Simulation summary

| crystal | space group | system | functional | remark | result |
|---|---|---|---|---|---|
| N6Ta5 | P63/mcm | Cd replacing N (CdN) | PBEsol on r2SCAN geometries | not checked against measurements | solution energy (against bulk Cd and N2) 5.58 eV |
| gaseous V(SH) | - | name: (sulfanyl)vanadium | binary-encounter-Bethe (BEB) theory on G0W0 levels//ωB97X-D3(BJ) | not checked against measurements | total electron-impact ionization cross section at 50 eV 9.80 Å²; total electron-impact ionization cross section at 70 eV 9.89 Å²; total electron-impact ionization cross section at 100 eV 9.37 Å²; total electron-impact ionization cross section at 200 eV 7.29 Å²; total electron-impact ionization cross section at 500 eV 4.28 Å²; total electron-impact ionization cross section at 1000 eV 2.59 Å² |
| HfO2:Er (6.25 cat%) in the monoclinic P21/c phase with compensating V_O on 1.56% of sites | - | on a (111) polar-phase template at 0% epitaxial strain, in its own energetically favored orientation, one Hf30Er2O63 quasirandom configuration | r²SCAN | not checked against measurements; the monoclinic phase is strongly distorted | energy relative to the polar Pca21 film 23.4 meV per formula unit |
| cubic yttrium oxide | Ia-3 | Zr replacing Y (ZrY), charge -1, on the Y site with 6 O at 2.25 to 2.33 Å, atom: O with 3 Y at 2.19 to 2.28 Å and 1 Zr at 2.74 Å, 2.7 Å from the defect | r2SCAN ΔSCF | such values missed their lab check | core-level O 1s binding-energy shift (relative to the perfect crystal) -0.77 eV; initial-state part of the O 1s shift (relative to the perfect crystal) -0.59 eV; final-state (screening) part of the O 1s shift (relative to the perfect crystal) -0.18 eV |
| gaseous GaCl2(NiPr2)⁻ | - | doublet, anion of: dichloro(diisopropylamido)gallium | ωB97X-D3(BJ) | - | Hirshfeld charge on the Ga atom 0.18 e; Hirshfeld charge on each Cl atom -0.39 e; Hirshfeld charge on the diisopropylamido ligand -0.43 e; Hirshfeld spin population on the Ga atom 0.65; Hirshfeld spin population on each Cl atom 0.10; Hirshfeld spin population on the diisopropylamido ligand 0.16 |
| silicon (Si) | - | S–H defect pair (S_Si–H_i), charge 0, spin 1/2, about C3v symmetry, nucleus: Si with 4 Si at 2.35 to 2.37 Å, 3.81 Å from the atom with the most spin, mean of 6 alike | PBEsol on HSE06 geometries | the cell is far too small for this state; the isotropic part lacks core polarization | isotropic ²⁹Si hyperfine coupling a -20.2 MHz; axial ²⁹Si hyperfine coupling b (A∥ = a + 2b) -0.84 MHz |
| monoclinic HfO2 | P21/c | Nb on Hf's site next to Sc on Hf's site, in its lowest form at each charge | HSE06 | the supercell may bias an open shell's anisotropy; not checked against measurements | slope of the formation energy with tensile biaxial strain in the (001) plane (charge +1, Fermi level at the valence band top) 77 meV/%; slope of the formation energy with tensile strain under uniaxial stress along [100] (charge +1, Fermi level at the valence band top) 24 meV/% |
| bare Ga2O3(010) in its β phase | - | ordered monolayer of the sulfonic acid C18H38O3S (R-SO3H → RSO3* + H*, R = octadecyl, H* on a surface anion), Γ = 2.91 molecules nm⁻², 2/cell | BEEF-vdW on rev-vdW-DF2 geometries | this kind of calculation missed its lab check; such changes were mostly too negative | change in work function on coating (the step in the vacuum level, with no band bending) -0.40 eV |
| pristine tetragonal W2N (001), isostructural with β-Mo2N | - | ordered monolayer of the thiol C4H10S (R-SH → RS* + ½ H2, R = butyl), Γ = 3.64 molecules nm⁻², 2/cell | BEEF-vdW on rev-vdW-DF2 geometries | not checked against measurements | work function of the uncoated surface 4.18 eV |
| amorphous In3GaZn2O8 capped with amorphous Al2O3 | - | Al atom (bonded to 5 O at 1.80 to 2.01 Å; 3.2 Å from the defect's centre; 1.8 Å into the amorphous Al2O3 from the interface) at an O vacancy (charge +2; 2.1 Å into the amorphous Al2O3 from the interface) in a stack | HSE06 ΔSCF | atoms' shifts narrowly missed their lab check; one small model of the interface; includes a wider rearrangement of the stack; atoms move off their sites; the frozen core made Al's shifts 12% off in test molecules | core-level Al 2p binding-energy shift (relative to the same atom without the defect) 1.09 eV |
| a-SiC:H (42 at.% H, Si40C44H60) | - | reaction Si-CH3 + H2S → Si-SH + CH4 of one molecule with one Si-CH3 bond, typical site, 1.86 Å Si–C bond between the attacked Si (bonded to 4 C) and the leaving C (bonded to 3 H and 1 Si, at 107°, 113° and 114° to the bond), encounter complex before reaction | r2SCAN+rVV10 | the glass is a bond-switching model | Bader charge of the attacked Si 2.75 e; Bader charge of the leaving C -0.77 e; Bader charge of the molecule's S 0.06 e; Bader charge of the transferred H 0.01 e |
| third intermediate in the aqueous oxidation of the Ge-Si bond of Ge(SiH3)2(OH)-SiH3 (a cluster model of SiGe) by H2O2 with F⁻ | - | 3 further explicit waters, etchant at 1 mol/L, its parts already together, multistep oxidation; at this point: with the bond broken and nothing in its place | B3LYP-D4/C-PCM | - | Ge-Si distance (bond to the leaving group) 4.523 Å |
| 3C-SiC | F-43m | B on C's site next to P on Si's site, 3C polytype, charge +1, spin 1/2, about Cs symmetry, nucleus: P with 3 C at 1.83 Å and 1 B at 1.86 Å, part of the defect, 1.86 Å from the atom with the most spin | HSE06 | probably depends on the cell's size; the isotropic part lacks core polarization | principal ³¹P hyperfine value (smallest in size) -43.4 MHz; principal ³¹P hyperfine value (middle in size) -45.3 MHz; principal ³¹P hyperfine value (largest in size) -48.5 MHz |
| the reactant complex of the gas-phase ligand exchange Mo(CH2CHCH2)Cp(CO)2 + Al(CH3)3 → Mo(CH3)Cp(CO)2 + Al(CH2CHCH2)(CH3)2 | - | singlet | ωB97M-V//ωB97X-D3(BJ) | not checked against measurements | enthalpy at 298 K relative to the separated reactants -27.7 kJ/mol |
| polar Pca2₁ Hf0.5Zr0.5O2 containing Ba on 3.12% of cation sites together with compensating O-site vacancies on 1.56% of O sites | - | ε = +2% (biaxial), (111) film, Zr16Hf15BaO63 SQS supercell, uniform P reversal, spacer and polar layers trading places | r²SCAN | not checked against measurements | energy of the reversed state relative to the start, with the dopants left in place 15.4 meV per formula unit; spontaneous polarization (half the charge switched along c) 42.1 μC/cm² |
| CH3NCCH2 adsorbed on Al/Cu-terminated η2-CuAl(001) (axes b < c < a) | - | - | rev-vdW-DF2 | this method missed its lab check on binding energies | harmonic free energy of adsorption at 10 Pa (200 °C) -1.30 eV; harmonic free energy of adsorption at 10 Pa (300 °C) -1.00 eV; harmonic free energy of adsorption at 10 Pa (400 °C) -0.70 eV |